BaBe2(BO3)2 [Fddd] | DFT-r2SCAN | formation energy from the elements -2.95 eV per atom
Fe3ZnC [R-3m] | DFT-r2SCAN | scattering efficiency of the strongest Raman line 0 ×10⁻⁹ per cm per sr | Raman efficiency (total) 0 ×10⁻⁹ per cm per sr
CuPt-ordered InAs0.5P0.5 [R3m] | r²SCAN+rVV10 | gravimetric heat capacity at constant volume (298 K) 0.276 J/(g K)
Bi2MgTe4 [R-3m] | r²SCAN+rVV10 | average on-site harmonic force constant for bismuth 79 N/m | average on-site harmonic force constant for magnesium 44 N/m | average on-site harmonic force constant for tellurium 69 N/m